Computed values

Calculations on one H2 molecule in LaAlO₃ (amorphous) (at one cell's bottleneck, in a ring of 2 Al, 4 La and 6 O atoms, centred 1.61 Å from the nearest atom of the undisturbed glass, closest contact H to O 1.61 Å) with rev-vdW-DF2 on r2SCAN+rVV10 geometries (remark: not checked against measurements; a learned potential made the glass; bonds of the glass change; for the intact gas, which may also react with the glass) yield a permeation activation energy EP (maximum along the most favorable pathway through the glass, measured from the free gas) of 1.50 eV and a diffusion energy barrier ΔE_diff (top of the easiest pathway through the glass, with the lowest-energy site as zero) of 1.47 eV.
With r2SCAN+rVV10, we obtain for one He atom in amorphous GeSe (at one cell's bottleneck, centred 1.94 Å from the nearest atom of the undisturbed glass, closest contact He to Ge 2.47 Å) (remark: not checked against measurements; a learned potential made the glass) a permeation activation energy EP (maximum along the most favorable pathway through the glass, measured from the free gas) of 0.70 eV, a diffusion energy barrier ΔE_diff (top of the easiest pathway through the glass, with the lowest-energy site as zero) of 0.51 eV and a zero-point energy correction to the permeation barrier of 0.05 eV.
Calculations on one Cl2 molecule in organosilicate glass (SiCOH) with one methyl group to each Si (modelled as Si22C22O33H66) (at one cell's bottleneck, centred 2.22 Å from the nearest atom of the undisturbed glass, closest contact Cl to H 2.73 Å) with r2SCAN+rVV10 (remark: not checked against measurements; the glass is a bond-switching model; for the intact gas, which may also react with the glass; what the saddle joins is unconfirmed; the barrier is only a lower bound for its path; a lower path may be missing) yield a permeation activation energy EP (maximum along the most favorable pathway through the glass, measured from the free gas) of 0.06 eV, a diffusion energy barrier ΔE_diff (top of the easiest pathway through the glass, with the lowest-energy site as zero) of 0.43 eV and a zero-point energy correction to the permeation barrier of 0.02 eV.
With rev-vdW-DF2 on r2SCAN+rVV10 geometries, we obtain for one CH4 molecule in TiSi₂O₆ (amorphous) (at one cell's bottleneck, in a ring of 3 Ti, 4 Si and 7 O atoms, centred 2.17 Å from the nearest atom of the undisturbed glass, closest contact H to O 2.09 Å) (remark: not checked against measurements; a learned potential made the glass) a permeation activation energy EP (maximum along the most favorable pathway through the glass, measured from the free gas) of 2.03 eV.
Calculations on one Kr atom in Ta₂O₅ (amorphous) (at one cell's bottleneck, in a ring of 8 Ta and 8 O atoms, centred 1.63 Å from the nearest atom of the undisturbed glass, closest contact Kr to O 2.58 Å) with PBE0-D3(BJ) on r2SCAN+rVV10 geometries (remark: not checked against measurements; a learned potential made the glass; bonds of the glass change) yield a permeation activation energy EP (maximum along the most favorable pathway through the glass, measured from the free gas) of 3.64 eV and a diffusion energy barrier ΔE_diff (top of the easiest pathway through the glass, with the lowest-energy site as zero) of 3.07 eV.
With r2SCAN on r2SCAN+rVV10 geometries, we obtain for one Ar atom in amorphous MgAl2O4 (remark: not checked against measurements; a learned potential made the glass; in some cells a lower path may be missing) an energy barrier for permeation from the gas phase to the highest saddle point on the most favourable path through the glass, median across 5 simulation cells of 4.72 eV and a median of ETS − E_min for diffusion over 5 cells (TS: highest point of the easiest path through the glass, min: lowest-energy site) of 3.40 eV.
With r2SCAN on r2SCAN+rVV10 geometries, we obtain for one Ne atom in MgSiO₃ (amorphous) (at one cell's bottleneck, in a ring of 3 Mg, 3 Si and 6 O atoms, centred 1.63 Å from the nearest atom of the undisturbed glass, closest contact Ne to O 2.33 Å) (remark: not checked against measurements; a learned potential made the glass; bonds of the glass change) a permeation activation energy EP (maximum along the most favorable pathway through the glass, measured from the free gas) of 1.75 eV and a diffusion energy barrier ΔE_diff (top of the easiest pathway through the glass, with the lowest-energy site as zero) of 1.54 eV.
With rev-vdW-DF2 on r2SCAN+rVV10 geometries, we obtain for one Ne atom in Ga₂O₃ (amorphous) (at one cell's bottleneck, in a ring of 4 Ga and 4 O atoms, centred 1.59 Å from the nearest atom of the undisturbed glass, closest contact Ne to O 2.20 Å) (remark: not checked against measurements; a learned potential made the glass) a permeation activation energy EP (maximum along the most favorable pathway through the glass, measured from the free gas) of 2.46 eV and a diffusion energy barrier ΔE_diff (top of the easiest pathway through the glass, with the lowest-energy site as zero) of 2.19 eV.
With r2SCAN+rVV10, we obtain for one N2 molecule in As₂Se₃ (amorphous) (at one cell's bottleneck, centred 2.36 Å from the nearest atom of the undisturbed glass, closest contact N to Se 2.76 Å) (remark: not checked against measurements; a learned potential made the glass; one of the path's saddles is unconfirmed, so the barrier may be too low; a lower path may be missing) a permeation activation energy EP (maximum along the most favorable pathway through the glass, measured from the free gas) of 1.04 eV, a diffusion energy barrier ΔE_diff (top of the easiest pathway through the glass, with the lowest-energy site as zero) of 1.14 eV and a zero-point energy correction to the permeation barrier of 0.04 eV.
Calculations on one NH3 molecule in amorphous GeO2 (at one cell's bottleneck, centred 2.81 Å from the nearest atom of the undisturbed glass, closest contact H to O 2.24 Å) with rev-vdW-DF2 on r2SCAN+rVV10 geometries (remark: not checked against measurements; a learned potential made the glass; one of the path's saddles is unconfirmed, so the barrier may be too low; a lower path may be missing) yield a permeation activation energy EP (maximum along the most favorable pathway through the glass, measured from the free gas) of -0.20 eV and a diffusion energy barrier ΔE_diff (top of the easiest pathway through the glass, with the lowest-energy site as zero) of 1.16 eV.
With rev-vdW-DF2 on r2SCAN+rVV10 geometries, we obtain for one Ne atom in HfAl₂O₅ (amorphous) (at one cell's bottleneck, centred 1.75 Å from the nearest atom of the undisturbed glass, closest contact Ne to Al 2.02 Å) (remark: not checked against measurements; a learned potential made the glass; bonds of the glass change; what the saddle joins is unconfirmed; the barrier is only a lower bound for its path) a permeation activation energy EP (maximum along the most favorable pathway through the glass, measured from the free gas) of 3.55 eV and a diffusion energy barrier ΔE_diff (top of the easiest pathway through the glass, with the lowest-energy site as zero) of 2.89 eV.